Calculated properties

HSE06 gives Sn6S3TeSe2 in Cm (remark: doubtful: the reference from which the result counts may be unsound) an energy of mixing from Sn2STe and Sn2SSe in the Cm structure of 2.849 meV/atom.